DFT (r2SCAN) predicts that Ca2Gd2O5 in P63/mmc has a theoretical electronic band gap of 3.12 eV.
DFT (r2SCAN) gives Ga3N5W in Cmc21 a theoretical electronic band gap of 2.75 eV.
hybrid DFT (HSE06) predicts that CsCuTe3 in C2/c has a theoretical electronic band gap of 0.48 eV.
hybrid DFT (HSE06) gives BaNa2O4Si in P21/m a theoretical electronic band gap of 5.31 eV.